DFT results

crystal; functional; result
hexagonal ZnO (11-20)/palmierite-type Ba3V2O8 (0001) junction; r²SCAN+rVV10 with HSE06 band edges; "E_v(ZnO) - E_v(Ba3V2O8) 0.889 eV; E_c(ZnO) - E_c(Ba3V2O8) -1.93 eV"
hexagonal YSF (0001)/hexagonal WS2 (0001) junction; r²SCAN+rVV10 with HSE06 band edges; "E_v(YSF) - E_v(WS2) -0.913 eV; E_c(YSF) - E_c(WS2) 1.12 eV"